We ran r2SCAN meta-GGA on Al5Ag3Y2 [Ibam] and found that its Im ε_inter at ħω = 0.5 eV is 70, its Im ε_inter at ħω = 0.75 eV is 41, its Im ε_inter at ħω = 1 eV is 28, its Im ε_inter at ħω = 1.25 eV is 18, its Im ε_inter at ħω = 1.5 eV is 14 and its Im ε_inter at ħω = 2 eV is 15. When Zn4Pt3MgSr2 [P-4m2] is calculated with r2SCAN meta-GGA, the R(450 nm) is 52 %, the R(550 nm) is 64 %, the R(633 nm) is 66 % and the R(650 nm) is 65 %. When AcBa2SbO6 [R-3] is calculated with r²SCAN shifted to the HSE06 gap, the long-wavelength index of refraction is 1.93, the high-frequency relative permittivity is 3.74, the n(589 nm) is 1.96, the static electronic birefringence is 0.023, the Δn at 589 nm is 0.025 and the Abbe's number is 43. We ran r²SCAN+rVV10 on YMgAlSe4 [Imma] and found that its mean atomic volume is 24.6 A^3/atom.